{"compound": "Ag2Zn2In2Se3S3", "space_group": "P1", "method": "DFT (PBEsol)", "remark": "doubtful: it relaxed to a cell whose proportions differ from the given one's by over 8%", "volume [Å³/atom]": 23.8}
{"compound": "Hf5BN4", "space_group": "I4/m", "system": "P = 3 GPa", "method": "r2SCAN meta-GGA", "lowest optical phonon at the zone centre (negative if imaginary) [cm⁻¹]": 127.7}
{"compound": "hexagonal diamond Si", "system": "[0001] axis strained by +1%, remaining dimensions unchanged", "method": "GFN1-xTB (tight binding)", "lowest optical phonon at the zone centre (negative if imaginary) [cm⁻¹]": 93.15}
{"compound": "CrTiSi3C5", "space_group": "P3m1", "system": "+0.5% biaxial strain in the (0001) plane", "method": "r2SCAN meta-GGA", "lowest optical phonon at the zone centre (negative if imaginary) [cm⁻¹]": 91.29}